| Crystal | Case | Method | Remark | Result |
|---|---|---|---|---|
| C₂H₄(ads) on CH₃C-precovered Ir(111) with a CH₃C areal density of 3.9 × 10^14 cm⁻² | 1.03 nm² cell | RPBE//rev-vdW-DF2 | the same calculation in rev-vdW-DF2 missed its lab check on clean surfaces | ΔE_ads (negative for stable adsorption) -0.15 eV; change in E_ads with respect to the pristine surface (positive = less strongly bound) 0.45 eV |
| an O dangling bond (backed by one Si) near the interface of SiO2 on Si(001) (model 4) | 7.4 Å into the amorphous SiO2 from interface 1 | r2SCAN | one site in one model; shallow levels aren't counted | defect charge stable across the Si bandgap -1 e |
| the gas-phase dissociation Rh(MeCp)(C4H6) → Rh(MeCp) + 1,3-C4H6 | ligand: butadiene | ωB97M-V//ωB97X-D3(BJ) | not checked against measurements | bond cleavage energy at 0 K 3.13 eV |
| Zr-doped polar orthorhombic (Pca2_1) HfO₂ with Zr on 25% of cation sites, the dopants filling adjacent cation planes normal to the polar phase's c axis in turn | stress-free, Hf24Zr8O64 cell, uniform polarization reversal through the tetragonal structure | r2SCAN | the same calculation in r2SCAN+rVV10 missed its lab check; real films switch at far lower fields | intrinsic switching field from the maximum slope of the energy path, forward 17.0 MV/cm; intrinsic coercive field from max. dE/dP along the path, backward switching 16.8 MV/cm |